At the MACE-MPA-0 (machine-learned potential) level, orthorhombic ZrNiGe2 in #31 ((010) biaxial strain, ε_∥ = +2%, ε_⊥ = 0) shows an energy relative to the unstrained cell of 8.710 meV/atom and a mean in-plane stress, positive in tension of 3.940 GPa.

According to optB88-vdW, CaFCl in P4/nmm (-1.5% biaxial strain in the (001) plane) has an energy relative to the unstrained cell of 2.078 meV/atom and a mean in-plane stress, positive in tension of -1.300 GPa.

According to PBEsol, trigonal MgZnSSe in #156 (under uniaxial strain of +1.6% in the [0001] direction, other dimensions fixed) has an energy relative to the unstrained cell of 1.744 meV/atom and a uniaxial stress, positive in tension of 1.670 GPa.

At the PBE+D3(BJ) level, monoclinic TaMo3S6Se2 in #6 (biaxial ε_∥ = -1%, (001) plane) shows an energy relative to the unstrained cell of 2.946 meV/atom and a mean in-plane stress, positive in tension of -2.653 GPa.

According to PBEsol, NaLiCu2Se2 in Immm (+1% biaxial strain in the (001) plane) has an energy relative to the unstrained cell of 0.480 meV/atom and a mean in-plane stress, positive in tension of 0.305 GPa.

According to PBEsol, monoclinic SnGeSe4 in #14 (uniaxial [010] strain of -0.8%) has an energy relative to the unstrained cell of 0.087 meV/atom and a uniaxial stress, positive in tension of -0.205 GPa.

According to PBEsol, monoclinic KY2AgO4 in #12 (biaxial ε_∥ = -1.6%, (010) plane) has an energy relative to the unstrained cell of 4.823 meV/atom and a mean in-plane stress, positive in tension of -3.100 GPa.

According to GFN1-xTB (tight binding), rhombohedral In4PAs3 in #160 (uniaxial [11-20] strain of +2.4%) has an energy relative to the unstrained cell of 2.266 meV/atom and a uniaxial stress, positive in tension of 1.091 GPa.

According to PBE, InGa5PAs5 in Cm (+3% biaxial strain in the (010) plane, other dimensions held) has an energy relative to the unstrained cell of 17.71 meV/atom and a mean in-plane stress, positive in tension of 3.836 GPa.

According to PET-MAD-S 1.6 (machine-learned potential), tetragonal LaAu2Si2 in #139 ((001) biaxial strain, ε_∥ = -1.5%, ε_⊥ = 0) has an energy relative to the unstrained cell of 6.821 meV/atom and a mean in-plane stress, positive in tension of -3.894 GPa.

At the PET-OMAD-S (machine-learned potential) level, orthorhombic MgCd2Zn2Te5 in #44 (biaxial ε_∥ = -2%, (001) plane) shows an energy relative to the unstrained cell of 3.683 meV/atom and a mean in-plane stress, positive in tension of -0.959 GPa.

According to PET-OMat-S (machine-learned potential), HfZr3N4 in Cmmm (+3.38% shear strain between [100] and [001]) has an energy relative to the unstrained cell of 8.148 meV/atom and a shear stress of 6.454 GPa.

According to rigid-ion Morse (force field), 2H-CuAlO2 in P63/mmc (+2.4% biaxial strain in the (0001) plane) has an energy relative to the unstrained cell of 12.92 meV/atom and a mean in-plane stress, positive in tension of 8.334 GPa.

According to r2SCAN, tetragonal Hf3ZrO8 in #111 (biaxial ε_∥ = -0.75%, (001) plane) has an energy relative to the unstrained cell of 2.370 meV/atom and a mean in-plane stress, positive in tension of -4.597 GPa.

At the r2SCAN level, cubic KNbO3 (uniaxial [111] strain of +1.2%) shows an energy relative to the unstrained cell of 1.333 meV/atom and a uniaxial stress, positive in tension of 3.110 GPa.

According to PET-MAD-S 1.6 (machine-learned potential), LuMn4Al8 in I4/mmm (+3.6% shear strain between [110] and [001]) has an energy relative to the unstrained cell of 3.341 meV/atom and a shear stress of 2.145 GPa.